Simulation summary

CaSr2Te4Y in P2/m, #10 by r²SCAN+rVV10 -> imaginary part of the dielectric constant due to interband transitions at 3 eV 1.6, imaginary part of the dielectric constant due to interband transitions at 5 eV 8.2
Ba2Bi3Pd4Sb in P-4m2, #115 by r²SCAN+rVV10 -> imaginary part of the dielectric constant due to interband transitions at 3 eV 9.3, imaginary part of the dielectric constant due to interband transitions at 5 eV 7.4
La2NiGa6 in Fm-3m by r2SCAN meta-GGA -> imaginary part of the dielectric constant due to interband transitions at 3 eV 14, imaginary part of the dielectric constant due to interband transitions at 5 eV 9.5
Y2IrAgAl4 in Amm2 by r2SCAN meta-GGA -> imaginary part of the dielectric constant due to interband transitions at 3 eV 13, imaginary part of the dielectric constant due to interband transitions at 5 eV 9.1